Computed values

cubic Al3Sc (#221), hydrogen atoms inserted at random interstitial positions, 2.9 for every 100 lattice sites, starting position chosen with an ML potential, no atomic motion, mean over directions / r2SCAN + Kubo-Greenwood on PBEsol geometries (remark: not checked against measurements; the interstitials may not be on their most stable site; another site could change it twofold or more) / residual (zero-temperature) resistivity 10.6 micro-ohm cm / ratio of residual resistivity ρ0 to defect content 3.7 μΩ cm per % of sites
tetragonal Al3Ti (#139), disorder due to antisite defects, D022 phase, LRO parameter η = 0.89, with 1 fully ordered and 0 fully disordered, no thermal vibrations, isotropic average / LDA + Kubo-Greenwood on PBEsol geometries (remark: not checked against measurements) / residual (zero-temperature) resistivity 106 micro-ohm cm
WC (amorphous), liquid-quenched, without atomic vibrations / PBEsol + Kubo-Greenwood (remark: the same calculation in r2SCAN missed its lab check on glasses; some light atoms bonded to each other; a learned potential made the glass) / ρ(T → 0) 188 micro-ohm cm
tetragonal Al3Nb (#139), random distribution of Al on the Nb sublattice, D0₂₂ structure, 6.2 defects per 100 lattice sites, i.e. 25% of the Nb sublattice, static lattice, directionally averaged / r2SCAN + Kubo-Greenwood on PBEsol geometries (remark: not checked against measurements; may be somewhat high, as the method gives the perfect crystal a resistivity too; the host has few or slow carriers, so it may be off severalfold) / residual (zero-temperature) resistivity 232 micro-ohm cm / ratio of residual resistivity ρ0 to defect content 37 μΩ cm per % of sites
Ru2Al3 (I4/mmm), randomly placed Ru atoms on Al sites, 3.0 per 100 lattice sites, or 5% of the Al sites, atoms at rest, averaged over directions / PBEsol + Kubo-Greenwood (remark: not checked against measurements; over 15% unsure, as the sampled cells differ; run without spin, though such a defect may be magnetic) / residual (zero-temperature) resistivity 117 micro-ohm cm / ratio of residual resistivity ρ0 to defect content 39 μΩ cm per % of sites
cubic NiSi2 (#225), hydrogen atoms inserted at random interstitial positions, 2.9 defects per 100 lattice sites, static lattice, directionally averaged / LDA + Kubo-Greenwood on PBEsol geometries (remark: not checked against measurements; over 15% unsure, as the sampled cells differ; the extrapolation to zero broadening is over 20% unsure; unreliable and perhaps mostly an artifact, as the method gives even the perfect crystal a sizable resistivity) / residual (zero-temperature) resistivity 3.6 micro-ohm cm / ratio of residual resistivity ρ0 to defect content 1.2 μΩ cm per % of sites
Al6Re (Cmcm), antisite disorder, long-range order parameter 0.75, where 1 is ordered and 0 random, atoms at rest, averaged over directions / PBEsol + Kubo-Greenwood (remark: not checked against measurements; the perfect host distorts too) / residual (zero-temperature) resistivity 162 micro-ohm cm
orthorhombic TiSi2 (#63), oxygen atoms inserted at random interstitial positions, 12.1 defects per 100 lattice sites, static lattice, directionally averaged / PBEsol + Kubo-Greenwood (remark: not checked against measurements; a cell changed shape, which a film might not allow) / residual (zero-temperature) resistivity 165 micro-ohm cm / ratio of residual resistivity ρ0 to defect content 14 μΩ cm per % of sites
cubic IrAl (#221), random distribution of Al on the Ir sublattice, 2.8 defects per 100 lattice sites, i.e. 6% of the Ir sublattice, static lattice, directionally averaged / PBEsol + Kubo-Greenwood (remark: not checked against measurements; over 15% unsure, as the sampled cells differ; the extrapolation to zero broadening is over 20% unsure; spin-orbit coupling, which is left out, would probably raise it) / residual (zero-temperature) resistivity 48.0 micro-ohm cm / ratio of residual resistivity ρ0 to defect content 17 μΩ cm per % of sites
cubic TaC (#225), random distribution of W on the Ta sublattice, 2.9 defects per 100 lattice sites, i.e. 6% of the Ta sublattice, static lattice, directionally averaged / r2SCAN + Kubo-Greenwood on PBEsol geometries (remark: not checked against measurements) / residual (zero-temperature) resistivity 6.9 micro-ohm cm / ratio of residual resistivity ρ0 to defect content 2.4 μΩ cm per % of sites
cubic Al (#225), random distribution of P on the Al sublattice, 2.9 defects per 100 lattice sites, static lattice, directionally averaged / LDA + Kubo-Greenwood on PBEsol geometries (remark: not checked against measurements) / residual (zero-temperature) resistivity 5.7 micro-ohm cm / ratio of residual resistivity ρ0 to defect content 2.0 μΩ cm per % of sites
ZrSi2 (Cmcm), randomly placed Si vacancies, 5.9 per 100 lattice sites, or 9% of the Si sites, atoms at rest, averaged over directions / LDA + Kubo-Greenwood on PBEsol geometries (remark: not checked against measurements) / residual (zero-temperature) resistivity 195 micro-ohm cm / ratio of residual resistivity ρ0 to defect content 33 μΩ cm per % of sites
cubic HfN (#225), random vacancies on the Hf sublattice, 5.8 defects per 100 lattice sites, i.e. 12% of the Hf sublattice, static lattice, directionally averaged / LDA + Kubo-Greenwood on PBEsol geometries (remark: not checked against measurements) / residual (zero-temperature) resistivity 53.4 micro-ohm cm / ratio of residual resistivity ρ0 to defect content 9.3 μΩ cm per % of sites
tetragonal Mo2N (#141), random distribution of Cl on the N sublattice, 12.0 defects per 100 lattice sites, i.e. 36% of the N sublattice, static lattice, directionally averaged / LDA + Kubo-Greenwood on PBEsol geometries (remark: not checked against measurements; the perfect host distorts too; even the perfect host changes shape in PBEsol, so it may not keep this structure; the lattice partly rebuilt itself on relaxing; a cell changed shape, which a film might not allow; not fully relaxed) / residual (zero-temperature) resistivity 148 micro-ohm cm / ratio of residual resistivity ρ0 to defect content 12 μΩ cm per % of sites
NiAl (Pm-3m), randomly placed Ni vacancies, 2.8 per 100 lattice sites, or 6% of the Ni sites, atoms at rest, averaged over directions / LDA + Kubo-Greenwood on PBEsol geometries (remark: not checked against measurements) / residual (zero-temperature) resistivity 9.8 micro-ohm cm / ratio of residual resistivity ρ0 to defect content 3.5 μΩ cm per % of sites
W80O20 (amorphous), liquid-quenched, without atomic vibrations / r2SCAN + Kubo-Greenwood on PBEsol geometries (remark: this method missed its lab check on glasses; a learned potential made the glass) / ρ(T → 0) 176 micro-ohm cm
WSi2 (I4/mmm), randomly placed P atoms on Si sites, 3.2 per 100 lattice sites, or 5% of the Si sites, atoms at rest, averaged over directions / PBEsol + Kubo-Greenwood (remark: not checked against measurements; over 15% unsure, as the sampled cells differ; the extrapolation to zero broadening is over 20% unsure; the host has few or slow carriers, so it may be off severalfold) / residual (zero-temperature) resistivity 12.3 micro-ohm cm / ratio of residual resistivity ρ0 to defect content 3.9 μΩ cm per % of sites
tetragonal MoSi2 (#139), random vacancies on the Si sublattice, 12.2 defects per 100 lattice sites, i.e. 18% of the Si sublattice, static lattice, directionally averaged / PBEsol + Kubo-Greenwood (remark: not checked against measurements; over 15% unsure, as the sampled cells differ; the host has few or slow carriers, so it may be off severalfold; the lattice partly rebuilt itself on relaxing; a cell changed shape, which a film might not allow; not fully relaxed) / residual (zero-temperature) resistivity 246 micro-ohm cm / ratio of residual resistivity ρ0 to defect content 20 μΩ cm per % of sites
cubic Al2Y (#227), disorder due to antisite defects, degree of long-range order η = 0.76, 1 for perfect order, 0 for a random alloy, no lattice vibrations, isotropic average / LDA + Kubo-Greenwood on PBEsol geometries (remark: not checked against measurements) / residual (zero-temperature) resistivity 144 micro-ohm cm
hexagonal VSi2 (#180), random distribution of Si on the V sublattice, 5.8 defects per 100 lattice sites, i.e. 17% of the V sublattice, static lattice, directionally averaged / LDA + Kubo-Greenwood on PBEsol geometries (remark: not checked against measurements; the host has few or slow carriers, so it may be off severalfold) / residual (zero-temperature) resistivity 180 micro-ohm cm / ratio of residual resistivity ρ0 to defect content 31 μΩ cm per % of sites
hexagonal NbSi2 (#180), random distribution of Nb on the Si sublattice, 3.2 defects per 100 lattice sites, i.e. 5% of the Si sublattice, static lattice, directionally averaged / PBEsol + Kubo-Greenwood (remark: not checked against measurements) / residual (zero-temperature) resistivity 127 micro-ohm cm / ratio of residual resistivity ρ0 to defect content 40 μΩ cm per % of sites
trigonal Pd2Al3 (#164), random vacancies on the Pd sublattice, 6.0 defects per 100 lattice sites, i.e. 15% of the Pd sublattice, static lattice, directionally averaged / PBEsol + Kubo-Greenwood (remark: not checked against measurements; over 15% unsure, as the sampled cells differ) / residual (zero-temperature) resistivity 26.0 micro-ohm cm / ratio of residual resistivity ρ0 to defect content 4.3 μΩ cm per % of sites
cubic TiC (#225), random distribution of O on the C sublattice, 2.9 defects per 100 lattice sites, i.e. 6% of the C sublattice, static lattice, directionally averaged / r2SCAN + Kubo-Greenwood on PBEsol geometries (remark: not checked against measurements; over 15% unsure, as the sampled cells differ; the extrapolation to zero broadening is over 20% unsure) / residual (zero-temperature) resistivity 36.5 micro-ohm cm / ratio of residual resistivity ρ0 to defect content 13 μΩ cm per % of sites
hexagonal Ru (#194), oxygen atoms inserted at random interstitial positions, 3.1 defects per 100 lattice sites, static lattice, directionally averaged / LDA + Kubo-Greenwood on PBEsol geometries (remark: not checked against measurements) / residual (zero-temperature) resistivity 18.7 micro-ohm cm / ratio of residual resistivity ρ0 to defect content 6.0 μΩ cm per % of sites
tetragonal Al3V (#139), random distribution of Al on the V sublattice, D0₂₂ structure, 6.2 defects per 100 lattice sites, i.e. 25% of the V sublattice, static lattice, directionally averaged / PBEsol + Kubo-Greenwood (remark: not checked against measurements; unreliable and perhaps mostly an artifact, as the method gives even the perfect crystal a sizable resistivity; the host has few or slow carriers, so it may be off severalfold) / residual (zero-temperature) resistivity 235 micro-ohm cm / ratio of residual resistivity ρ0 to defect content 38 μΩ cm per % of sites
TaN (P-6m2), randomly placed Al atoms on Ta sites, 2.9 per 100 lattice sites, or 6% of the Ta sites, atoms at rest, averaged over directions / r2SCAN + Kubo-Greenwood on PBEsol geometries (remark: not checked against measurements; over 15% unsure, as the sampled cells differ; unreliable and perhaps mostly an artifact, as the method gives even the perfect crystal a sizable resistivity; the host has few or slow carriers, so it may be off severalfold) / residual (zero-temperature) resistivity 442 micro-ohm cm / ratio of residual resistivity ρ0 to defect content 150 μΩ cm per % of sites
cubic Mo3Al (#223), random distribution of Mo on the Al sublattice, 12.0 defects per 100 lattice sites, i.e. 48% of the Al sublattice, static lattice, directionally averaged / PBEsol + Kubo-Greenwood (remark: not checked against measurements) / residual (zero-temperature) resistivity 79.4 micro-ohm cm / ratio of residual resistivity ρ0 to defect content 6.6 μΩ cm per % of sites
trigonal Ta2N (#164), random vacancies on the N sublattice, 12.1 defects per 100 lattice sites, i.e. 36% of the N sublattice, static lattice, directionally averaged / LDA + Kubo-Greenwood on PBEsol geometries (remark: not checked against measurements; a cell changed shape, which a film might not allow) / residual (zero-temperature) resistivity 131 micro-ohm cm / ratio of residual resistivity ρ0 to defect content 11 μΩ cm per % of sites
cubic CoSi (#198), carbon atoms inserted at random interstitial positions, 6.2 defects per 100 lattice sites, static lattice, directionally averaged / r2SCAN + Kubo-Greenwood on PBEsol geometries (remark: not checked against measurements; unreliable and perhaps mostly an artifact, as the method gives even the perfect crystal a sizable resistivity; the host has few or slow carriers, so it may be off severalfold; the interstitials may not be on their most stable site; another site could change it twofold or more; a cell changed shape, which a film might not allow; not fully relaxed) / residual (zero-temperature) resistivity 385 micro-ohm cm / ratio of residual resistivity ρ0 to defect content 62 μΩ cm per % of sites
cubic RuAl (#221), random distribution of Mo on the Al sublattice, 11.8 defects per 100 lattice sites, i.e. 24% of the Al sublattice, static lattice, directionally averaged / r2SCAN + Kubo-Greenwood on PBEsol geometries (remark: not checked against measurements) / residual (zero-temperature) resistivity 152 micro-ohm cm / ratio of residual resistivity ρ0 to defect content 13 μΩ cm per % of sites
cubic Al2Lu (#227), random distribution of Lu on the Al sublattice, 5.9 defects per 100 lattice sites, i.e. 9% of the Al sublattice, static lattice, directionally averaged / r2SCAN + Kubo-Greenwood on PBEsol geometries (remark: not checked against measurements) / residual (zero-temperature) resistivity 126 micro-ohm cm / ratio of residual resistivity ρ0 to defect content 21 μΩ cm per % of sites
cubic CoSi2 (#225), oxygen atoms inserted at random interstitial positions, 5.8 defects per 100 lattice sites, static lattice, directionally averaged / r2SCAN + Kubo-Greenwood on PBEsol geometries (remark: not checked against measurements; not fully relaxed) / residual (zero-temperature) resistivity 59.1 micro-ohm cm / ratio of residual resistivity ρ0 to defect content 10 μΩ cm per % of sites